Li3MgW2Pd18 (I4mm); DFT-HSE06; enthalpy of formation: -0.3 eV per atom
Pd₆CuAg₃Sb₂ (No. 8); PET-OMAD-S (machine-learned potential); bulk modulus K: 144 GPa
In₄AlAsSb₄ (No. 119); DFT-HSE06; lattice parameter along the a axis: 4.511 Å; lattice parameter c: 31.91 Å; density: 5.362 g cm⁻³; average nearest-neighbor distance: 2.739 Å; average distance between As and its 4 nearest neighbours: 2.689 Å
BaVNiAsP (No. 20); DFT-r2SCAN; mean density of states in a window of roughly ±0.4 eV centred on E_F: 0.459 states/eV per atom; spin polarisation of the electronic states near the Fermi level: 42.40 %; max. atomic spin moment m_s: 1.470 Bohr magnetons; enthalpy of mixing ΔH_mix from the I4̄m2 end members BaVNiP₂ and BaVNiAs₂: 2.319 meV atom⁻¹
Hf₃MnIr₂(110) slab (No. 123), 4.6-Å-thick slab; PBEsol+SOC; work function Φ: 4.1 eV
BaAg₂Ge₂, (100) thin film, ≈9 Å thick, Ag → Cu substitution at the outermost Ag sites; DFT (LDA); work function Φ: 3.4 eV
FePtNi₃ (No. 8); WC; mean density of states in a window of roughly ±0.4 eV centred on E_F: 1.218 states/eV per atom; spin polarisation of the electronic states near the Fermi level: -59.44 %; max. atomic spin moment m_s: 2.728 Bohr magnetons
RuNi₃Cu₂(112̄0) slab (No. 156), 6.3-Å-thick slab; HISS; computed VBM–CBM gap: 0.0 eV
YAg₅ (No. 216), Zn at the Ag position (ZnAg) (6-fold site), 1 out of 20; DFT-PBEsol; mean density of states in a window of roughly ±0.4 eV centred on E_F: 0.474 states/eV per atom
cesium hexabromouranate(IV) (No. 225), (111) face, 12.7-Å-thick slab; DFT-PBEsol; max. atomic spin moment m_s: 1.907 Bohr magnetons
La₂IrRh₃Ga₄ (No. 115), neutral Ga monovacancy (VGa) (next to 1 Ga, 2 Ir and 2 Rh), 30-atom supercell; DFT-PBEsol; mean density of states in a window of roughly ±0.4 eV centred on E_F: 0.511 states/eV per atom
MoTe2, sheet; HISS; conduction band minimum below the vacuum level: 3.7 eV
Ru₃Rh (No. 194), Pt at the Ru position (PtRu), 1 out of 18; OFR2; mean density of states in a window of roughly ±0.4 eV centred on E_F: 0.967 states/eV per atom
SrZnSn₂(010) slab (No. 11), 11.3-Å-thick slab; HISS (remark: doubtful: it includes the strain energy of another functional's geometry); surface energy per unit area: 0.6 J/m^2
lanthanum fluoride selenide(112̄0) slab (No. 194), 4.2-Å-thick slab; DFT (LDA); valence band maximum below the vacuum level: 6.2 eV
CaPtGeSi₂(100) slab (No. 107), 8.5-Å-thick slab; DFT-r2SCAN; computed VBM–CBM gap: 0.0 eV
strontium scandate (No. 227), neutral Sc monovacancy (VSc), 56-atom host supercell, chemical potentials taken from the elemental phases; MACE-MPA-0 (machine-learned potential); E_form: 11.5 eV
ZrRh₅In₄ (No. 123); DFT-r2SCAN; enthalpy of formation: -0.6 eV per atom
NbGeAs(100) slab (No. 129), 5.3-Å-thick slab; r²SCAN+D3(BJ); surface energy per unit area: 2.1 J/m^2
Ti₆N (No. 12), W at the Ti position (WTi), 1 out of 24; DFT-PBEsol; mean density of states in a window of roughly ±0.4 eV centred on E_F: 0.956 states/eV per atom
Ba2CrNbO6 (Fm-3m); DFT-r2SCAN (remark: not the ground state); volume: 13 Å3/atom
ordered Ga₀.₂Al₀.₈As (No. 119); DFT-HSE06; volume: 23 Å3/atom
Cs₃RbHg₂Sn₂ (No. 6), Sr at the Rb position (SrRb), 1 out of 4; r²SCAN+D3(BJ)-ATM; substitution energy E_sub: 0.1 eV
ordered In₀.₅Ga₀.₅P(112̄0) slab (No. 166), 4.0-Å-thick slab; WC; computed VBM–CBM gap: 0.7 eV [expt.: bulk In0.5Ga0.5P (alloy, F-43m): band gap = 1.9 eV (298 K, direct, random alloy (disordered Ga/In))]